First-principles data

Crystal	Symmetry	System	Theory	Remark	Result
MoSi2-type Au2Al	I4/mmm	at 12 GPa	DFT-PBEsol	-	lowest optical phonon at the zone centre (negative if imaginary) 111.0 cm⁻¹
ScIn3O6	R3	-	optB86b-vdW	doubtful	hole mass (harmonic mean over directions) 2.012 m_e
SrHgPBr	Pmm2	-	HSEsol	-	computed band gap 1.35 eV
Ni4FeLa	P-6m2	-	DFT-PBEsol	-	volume 13.9 Å³ per atom